Pt2PdNiSi4 (space group Pm), -0.5% biaxial strain in the (010) plane
functional: DFT-LDA
volume: 13.8 Å³/atom

ZrBr4 (space group P2/c), -1.5% biaxial strain in the (001) plane
functional: r²SCAN+D3(BJ)
remark: doubtful
directionally averaged hole effective mass (harmonic mean): 1.244 mₑ

Al2NP (space group P3m1)
functional: r²SCAN+SOC
average DOS within approximately ±0.2 eV of the Fermi level: 0.230 states/eV per atom

Fe2RhPt3Ni2 (space group Cmmm)
functional: SevenNet-0 (machine-learned potential)
incompressibility: 176 GPa

InCuNiSn (space group F-43m), on the lattice of AuCuNiSn
functional: DFT (PBEsol)
magnetic moment per atom: 0.00 Bohr magnetons per atom

Pb7S4Se3 (space group R-3m)
functional: AM05
remark: doubtful: the gap is so narrow that the bands may be inverted
electron effective mass: 0.11 mₑ

CrMn2S3 (space group C2/m)
functional: MACE-MPA-0 (machine-learned potential)
Voigt–Reuss–Hill shear modulus: 30.90 GPa
Hill-averaged Young's modulus: 76.09 GPa

Mg2AgCd (space group Fm-3m), at 8 GPa
functional: r2SCAN meta-GGA
volume: 17.3 Å³/atom

ScSbSe2Te (space group P2/m)
functional: PET-MAD-S 1.6+D3(BJ) (machine-learned potential)
lowest optical phonon frequency at Γ (imaginary shown as negative): 57.67 1/cm

cubic SrZrO3, at 7.5 GPa
functional: DFT (PBE)
remark: doubtful
directionally averaged hole effective mass (harmonic mean): 1.241 mₑ

CuAu-I ordered InGaAs2 (space group P-4m2), +3% uniaxial strain along [110]
functional: DFT (PBE)
lowest optical phonon frequency at Γ (imaginary shown as negative): 59.32 1/cm

Na3AgO3 (space group P4_2/mnm)
functional: SevenNet-l3i5 (machine-learned potential)
enthalpy of formation: -0.99 eV per atom

SnSi3C4 (space group P3m1)
functional: PET-OMat-S (machine-learned potential)
enthalpy of formation: 0.12 eV per atom

In3GaSe3S (space group P3m1), at 8 GPa
functional: PET-OMat-S+D3(BJ) (machine-learned potential)
remark: without LO-TO splitting
highest phonon wavenumber at q = 0 (without LO–TO splitting): 310 1/cm

SnSi3O8 (space group R3m)
functional: optB86b-vdW
calculated Eg: 3.17 eV

AlGaP2 (space group P-4m2), -1.5% uniaxial strain along [110]
functional: GFN1-xTB (tight binding)
remark: without LO-TO splitting
highest phonon wavenumber at q = 0 (without LO–TO splitting): 372 1/cm